According to r2SCAN+rVV10, TaMoSe [P4/nmm] has a formation energy of -0.40 eV per atom.